Calculated properties

| Crystal | Symmetry | System | Functional | Surface energy [J m⁻²] |
|---|---|---|---|---|
| monoclinic TiTe3 | P2_1/m | (101) slab | vdW-DF-cx | 0.32 |
| Zr5In7Ga5Sn3 | Cccm | (061) surface | DFT (r2SCAN) | 1.03 |